Computed values

compound & symmetry & theory & magnetic moment [Bohr magnetons per atom] \\
\hline
orthorhombic RbXeF$_5$ & Cmc2$_1$, orthorhombic & r2SCAN meta-GGA & 0.00 \\
hexagonal BaZn(BO$_3$)F & P$\bar{6}$, hexagonal & HSE06 hybrid DFT & 0.00 \\
rhombohedral CsGeBr$_3$ & R3m, rhombohedral & r2SCAN+rVV10 & 0.00 \\
monoclinic MnAsO$_4$ & P2$_1$/c, monoclinic & r2SCAN+U & 0.00 \\